crystal & space group & system & functional & remark & E_f [eV] & measured \\
\hline
TaW2N3 & P-6m2, no. 187 & neutral vacancy on the N sublattice (V_N) (next to 3 Ta and 3 W), 24-atom cell, from the pure elements & WC & doubtful: it includes the strain energy of another functional's geometry & 2.49 & - \\
Cd2HgS2Se & P3m1, no. 156 & neutral H interstitial defect (H_i), 24-atom cell, from the pure elements & DFT (r2SCAN) & doubtful: it includes the strain energy of another functional's geometry & 0.92 & - \\
LiAgTa2O6 & R3, no. 146 & neutral vacancy on the Ta sublattice (V_Ta) (site 2 of 2), 40-atom cell, from the pure elements & DFT (PBE) & - & 13.20 & - \\
In2GaAlO6 & P-6m2, no. 187 & neutral vacancy on the O sublattice (V_O) (next to 1 Ga and 3 In), 30-atom cell, from the pure elements & DFT (r2SCAN) & - & 4.92 & - \\
γ-LiAlO2 & - & neutral Al interstitial (Al_i), 32-atom cell, from the pure elements & RPBE+D3 & doubtful: it includes the strain energy of another functional's geometry & 4.88 & - \\
In2SeS & P-3m1, no. 164 & neutral vacancy on the Se sublattice (V_Se), 32-atom cell, from the pure elements & PBE+D3(BJ) & - & 2.14 & - \\
Ca3SnSe4 & Pmmm, no. 47 & neutral antisite Sn on the Se sublattice (Sn_Se) (site 3 of 3), 32-atom cell, from the pure elements & r²SCAN+D3(BJ) & doubtful: it includes the strain energy of another functional's geometry & 4.14 & - \\
PtSeTe & P3m1, no. 156 & neutral antisite Pt on the Se sublattice (Pt_Se), 27-atom cell, from the pure elements & DFT (PBEsol) & - & 0.81 & - \\
Nb & Im-3m & neutral Nb vacancy, 32-atom cell, from the pure elements & GFN1-xTB (tight binding) & - & 0.59 & Nb (bcc, Im-3m): vacancy formation energy = 2.75 eV \\
La2NiSi3 & P-6m2 & neutral Ni vacancy, 24-atom cell, from the pure elements & DFT (LDA) & - & 1.30 & - \\
PbGeC2 & P3m1 & neutral Pb vacancy (site 1 of 2), 32-atom cell, from the pure elements & MACE-MPA-0 (machine-learned potential) & - & 2.87 & - \\
RbTiPBr2 & P-6m2, no. 187 & neutral Cu interstitial defect (Cu_i), 35-atom cell, from the pure elements & DFT (PBEsol) & - & -0.34 & - \\
GaAl3O6 & R3, no. 146 & neutral H interstitial defect (H_i), 40-atom cell, from the pure elements & revPBE & doubtful: it includes the strain energy of another functional's geometry & 3.97 & - \\
SrBiTe2F & - & neutral F vacancy in a sheet, 20-atom cell, from the pure elements & DFT (r2SCAN) & doubtful: it includes the strain energy of another functional's geometry & 6.36 & - \\
InGa4P4Sb & Cm & neutral Ga vacancy (site 3 of 4), 30-atom cell, from the pure elements & DFT (LDA) & doubtful: it includes the strain energy of another functional's geometry & 4.16 & - \\
GdScSi2 & Amm2, no. 38 & neutral vacancy on the Si sublattice (V_Si) (site 1 of 2), 28-atom cell, from the pure elements & DFT (r2SCAN) & doubtful: it includes the strain energy of another functional's geometry & 2.22 & - \\
RhPb2 & I4/mcm, no. 140 & neutral O interstitial defect (O_i), 24-atom cell, Rh-rich & DFT (r2SCAN) & doubtful: it includes the strain energy of another functional's geometry & -1.27 & - \\
ScNbB2 & Pmc2_1, no. 26 & neutral vacancy on the Sc sublattice (V_Sc), 32-atom cell, from the pure elements & DFT (PBEsol) & doubtful: it includes the strain energy of another functional's geometry & 5.04 & - \\
α-GeTe & R3m, no. 160 & neutral O interstitial defect (O_i), 32-atom cell, Ge-rich & MACE-MPA-0 (machine-learned potential) & - & -0.85 & - \\
BaSrPI & R3m, no. 160 & neutral I interstitial (I_i), 28-atom cell, from the pure elements & SevenNet-l3i5+D3(BJ) (machine-learned potential) & - & -1.00 & - \\
Hf2CSn MAX phase & P6_3/mmc, no. 194 & neutral vacancy on the C sublattice (V_C), 32-atom cell, from the pure elements & DFT (r2SCAN) & - & 3.71 & - \\
Al2PAs & P-4m2, no. 115 & neutral antisite Al on the P sublattice (Al_P), 32-atom cell, from the pure elements & PET-OMAD-S (machine-learned potential) & - & 4.01 & - \\
Ga2Al2N3As & P3m1 & neutral Ga vacancy (next to 1 N), 32-atom cell, from the pure elements & DFT (PBE) & - & -2.21 & - \\
InAl2P3 & P3m1, no. 156 & neutral In interstitial (In_i), 24-atom cell, from the pure elements & DFT (PBE) & - & 4.25 & - \\